Calculated properties

Calculations on Ag2 Au1 (C2/m, #12) with r2SCAN yield a DOS within ~0.2 eV of EF of 0.244 states/eV per atom.
With r2SCAN-L, we obtain for ordered TaSi0.5Ge0.5 (Cmmm, #65) a DOS within ~0.2 eV of EF of 0.422 states/eV per atom and a ⟨vF⟩ of 7.374 10⁵ m/s.
Calculations on Rh2 Ta1 (Cmmm, #65) with optB88-vdW yield a DOS within ~0.2 eV of EF of 0.534 states/eV per atom.
With AM05, we obtain for Ti2Ni3Al (P4/mmm) a DOS within ~0.2 eV of EF of 1.085 states/eV per atom.
With HSE12, we obtain for Au1 Pt5 (P4/mmm, #123) (+2.4% biaxial strain in the (001) plane) a DOS within ~0.2 eV of EF of 0.680 states/eV per atom and a mean in-plane stress σ∥ (positive = tensile) of -2.309 GPa.
Calculations on C2 Lu4 Sb1 Sn1 (P-6m2, #187) with LDA yield a DOS within ~0.2 eV of EF of 0.324 states/eV per atom.
With optB86b-vdW, we obtain for In3RhGa2 (Immm) (on the lattice of Mg3RhGa2) a DOS within ~0.2 eV of EF of 0.463 states/eV per atom.
Calculations on Ni2 Si3 V1 (P-4m2, #115) with HSE06 yield a DOS within ~0.2 eV of EF of 0.420 states/eV per atom, a shear modulus (VRH average) of 55.43 GPa, an isotropic Young's modulus in the Voigt–Reuss–Hill (VRH) scheme of 151.0 GPa, an elastic stiffness constant C11 of 308.9 GPa, an elastic stiffness constant C12 of 103.8 GPa and an elastic stiffness constant C13 of 138.9 GPa.